DFT results

According to TASK on r²SCAN+rVV10 geometries, a shorted capacitor of polar (Pca21) Hf0.5Zr0.5O2 (001) between Rh(111) electrodes (8 cation planes thick, ordered alloy, fcc Rh strained to fit the film, abrupt single-domain model, polarization counted from cubic fluorite) (remark: the same calculation in HSE06 missed its lab check; the electrode is strained by up to 5.4%) has an electron Schottky barrier height with polarization pointing away from the interface of 2.72 eV, an electron Schottky barrier height with polarization pointing toward the interface of 3.03 eV, a p-type SBH (polarization away from the interface) of 2.63 eV and a depth of the valence-band maximum below the electrode Fermi level (P toward the interface) of 2.32 eV. According to harmonic transition-state theory on rev-vdW-DF2, the dissociation of adsorbed SiH2Cl2 into adsorbed SiHCl2 and H on Ir(111) (remark: this method missed its lab check on barriers; it probably has a faster way to split; no saddle, as the path falls straight to the products; a reactant or product has no intact minimum) has a log10 of the reverse rate constant in s⁻¹ at 300 °C, per site at unit coverages of 3.0. At the ωB97M-V//r²SCAN+rVV10 level, the reaction [C4H10O3P]H* + Hf(NEtMe)4 → [C4H10O3P]Hf(NEtMe)3* + HNEtMe (Hf(NEtMe)4 = tetrakis(ethylmethylamido)hafnium) at a full inhibitor layer of butylphosphonic acid (bound by BuPO3H2 + OH* → PC4H10O3* + H2O; 3.3 per nm²) on amorphous HfO2 surface bearing 6.7 OH groups per nm² (1.19 nm² cell) (remark: not checked against measurements; one patch of a glass that a learned potential made) shows an E(adsorbed products) − E(separated reactants) of -1.83 eV and a ΔE_rxn (separated reactants → separated products) of -1.20 eV. At the HSE06 on r²SCAN geometries level, an O atom (neighbours Ga at 1.87 Å (which has 4 O), Zn at 2.09 Å (4 O), In at 2.15 Å (5 O), In at 2.27 Å (6 O); 2.25 Å from the defect) at an O vacancy (charge +2; the missing O was bonded to 2 In, 1 Ga and 1 Zn; nearest metals In at 2.0 Å, Zn at 2.1 Å, Ga at 2.3 Å, In at 2.8 Å and In at 2.8 Å) in amorphous InGaZnO4 quenched at 3 K/ps (remark: such values missed their lab check; a learned potential made the glass; includes a lasting rearrangement of the glass) shows a ¹⁷O quadrupole coupling constant (C_Q) of 3.27 MHz and an asymmetry parameter η of the electric field gradient tensor of 0.65. According to ωB97X-D3(BJ), gaseous ScCl3(OH2) (name: aquatrichloroscandium) has a Hirshfeld charge of the scandium atom of 0.52 e, a min. signed Hirshfeld charge on one Cl atom of -0.27 e, a maximum Cl partial atomic charge (Hirshfeld) of -0.26 e and a Hirshfeld charge on the aqua ligand of 0.28 e. At the ωB97M-V//ωB97X-D3(BJ) level, the gas-phase dissociation AcOMe → CH3CO + OCH3 (parent molecule: methyl acetate) (remark: not checked against measurements) shows a BDE at 0 K of 4.21 eV. According to r²SCAN-D4//ωB97X-D3(BJ), the gas-phase dissociative electron attachment e⁻ + HfBr(NMe2)2 → HfBr(NMe2) + NMe2⁻ (remark: not checked against measurements; the spin-orbit correction may lower a closed shell slightly too much) has a 0 K thermochemical threshold energy of 3.57 eV. According to ωB97X-D3(BJ), gaseous GaH(OMe)2⁺ (doublet, rearranged, cation of: hydridodimethoxogallium) has a Hirshfeld charge of the gallium atom of 0.79 e and a Hirshfeld spin population on the Ga atom of 0.03. At the RPBE//rev-vdW-DF2 level, the decomposition of adsorbed SiIN(C(CH3)(NCH(CH3)2))(CH(CH3)2) to adsorbed SiN(C(CH3)(NCH(CH3)2))(CH(CH3)2) and an adsorbed iodine atom on the Co/Si-terminated (100) surface of CoSi (remark: not checked against measurements) shows a surface reaction energy ΔE, each adsorbate in its own cell of -0.22 eV. At the ωB97X-D3(BJ) level, gaseous In(iPr)2 (name: diisopropylindium) shows an In–C distance (center to ligand) of 2.225 Å and a C–In–C interatomic angle of 116 deg. According to r²SCAN+rVV10, GaCl3 adsorbed on a full inhibitor layer of butanethiol (bound by BuSH → C4H9S* + ½ H2; 5.9 per nm²), less one molecule per cell, on bare Mo(110) (1.54 nm² cell) (remark: not checked against measurements) has a ΔE_ads for the molecularly adsorbed state (negative = stable) of -0.38 eV. At the RPBE//rev-vdW-DF2 level, O-precovered Ru(0001) (9.8 O per nm²) with adsorbed RuO2 (1.02 nm² cell) (remark: the same calculation in rev-vdW-DF2 missed its lab check on clean surfaces) shows an E_ads (negative if bound) of -2.58 eV and a ΔE_ads relative to the clean surface (positive = weaker adsorption) of 0.95 eV.